Simulation summary

bare Pt(111) surface, ordered monolayer of the phosphonic acid C10H6F17O3P (R-PO(OH)2 → RPO3* + H2, R = 1H,1H,2H,2H-perfluorodecyl), 2.5 molecules per square nanometre, with 1 in the computational cell by BEEF-vdW on rev-vdW-DF2 geometries (remark: this kind of calculation missed its lab check; such changes were mostly too negative) → work function shift ΔΦ on coating 0.60 eV
bare Au(111) surface, ordered monolayer of the amine C10H6F17N (R-NH2 → RNH2*, R = 1H,1H,2H,2H-perfluorodecyl), 2.75 molecules per square nanometre, with 1 in the computational cell by optB88-vdW on rev-vdW-DF2 geometries (remark: this kind of calculation missed its lab check; such changes were mostly too negative; noisy by about 0.05 eV; without the herringbone reconstruction) → work function shift ΔΦ on coating -1.24 eV
bare TiN(100), ordered monolayer of the alkyne C8H6 (R-C≡CH → RCC* + ½ H2, R = phenyl), 3.74 molecules per nm², 1 per cell by r²SCAN+rVV10 on rev-vdW-DF2 geometries (remark: this kind of calculation missed its lab check; such changes were mostly too negative) → work function shift ΔΦ on coating 1.19 eV
clean rutile SnO<sub>2</sub>(110), ordered monolayer of the phosphonic acid C11H26NO3P (R-PO(OH)2 → RPO3H* + H*, R = 11-aminoundecyl, H* on a surface anion), 3.11 molecules per square nanometre, with 2 in the computational cell by BEEF-vdW on rev-vdW-DF2 geometries (remark: this kind of calculation missed its lab check; sensitive to the slab's thickness; such changes were mostly too negative; a proton has passed between the heads, so the equation gives their average form) → Φ<sub>coated</sub> − Φ<sub>uncoated</sub> (step in E<sub>vac</sub> at zero band bending) -1.29 eV
bare GaN(10-10), ordered monolayer of the carboxylic acid C9H18O2 (R-COOH → RCOO* + H*, R = octyl, H* on a surface anion), 2.43 molecules per nm², 2 per cell by rev-vdW-DF2 (remark: this kind of calculation missed its lab check; such changes were mostly too negative) → Φ<sub>coated</sub> − Φ<sub>uncoated</sub> (step in E<sub>vac</sub> at zero band bending) -1.18 eV
clean rutile GeO<sub>2</sub>(110), ordered monolayer of the alcohol C18H38O (R-OH → RO* + H*, R = octadecyl, H* on a surface anion), 3.74 molecules per square nanometre, with 2 in the computational cell by optB88-vdW on rev-vdW-DF2 geometries (remark: this kind of calculation missed its lab check; sensitive to the slab's thickness; such changes were mostly too negative; protons moved, so the layer isn't quite the equation's product) → Φ<sub>coated</sub> − Φ<sub>uncoated</sub> (step in E<sub>vac</sub> at zero band bending) -2.29 eV
bare NiAl(110), ordered monolayer of the amine C4H11N (R-NH2 → RNH2*, R = butyl), 3.46 molecules per nm², 2 per cell by r²SCAN+rVV10 on rev-vdW-DF2 geometries (remark: this kind of calculation missed its lab check; such changes were mostly too negative) → work function shift ΔΦ on coating -2.60 eV
bare tetragonal SrTiO3(001), TiO2-ended, ordered monolayer of the alcohol C4H10O (R-OH → RO* + H*, R = butyl, H* on a surface anion), 4.95 molecules per square nanometre, with 3 in the computational cell by r²SCAN+rVV10 on rev-vdW-DF2 geometries (remark: this kind of calculation missed its lab check; such changes were mostly too negative; protons moved, so the layer isn't quite the equation's product) → Φ<sub>coated</sub> − Φ<sub>uncoated</sub> (step in E<sub>vac</sub> at zero band bending) -1.17 eV